First-principles data

[DFT-r2SCAN] hexagonal zinc(II) oxide (space group No. 186), wurtzite-type, equal biaxial tensile strain parallel to (11-20), out-of-plane lattice parameter optimized: small-strain biaxial modulus = 190 GPa